According to DLPNO-CCSD(T)/CBS//B3LYP-D4 plus ωB97M-V/SMD solvation, aqueous-phase Si–Br bond breaking by F⁻ attack on a SiH<sub>2</sub>(SiH<sub>3</sub>)–Br cluster representing silicon after halogen etching (associative attack at 1 molar etchant, with 3 more water molecules included explicitly) (remark: this method missed its lab check; rough, as its top isn't a saddle) has a Gibbs free energy barrier at 25 °C (largest rise from the reactants or any preceding minimum) of 34.4 kJ/mol and a log10 of the reaction rate per bond in 1/s from the Eyring equation at 25 °C with 1 M etchant of 6.8. At the HSE06 at r2SCAN's lattice level, Al on Hf's site next to interstitial H in monoclinic HfO2 in P21/c (charge -2, C1 symmetry, local vibrational mode: the 2nd highest of 3) shows an ω<sub>harm</sub> of 1324 1/cm. According to PBEsol, atomic hydrogen adsorbed on the (110) surface of molybdenum in Im-3m, no. 229 (H adsorbed in the middle of the terrace on unreconstructed vicinal (5 4 -1), binding to 3 terrace Mo, 11.5 Å wide terraces, one H every 8.1 Å along the [1-11] step direction) has a height h above the ideal (unrelaxed) terrace of 1.01 angstrom and a shortest hydrogen-molybdenum distance of 1.93 angstrom. According to ωB97M-V/C-PCM//B3LYP-D4 with no outer waters, Cl⁻ coordination to aqueous [IrCl3(H2O)3] forming [IrCl4(H2O)2]⁻ with loss of H2O (remark: the same calculation in ωB97M-V/SMD missed its lab check) has a log10 of the association constant at 25 °C of 7.3.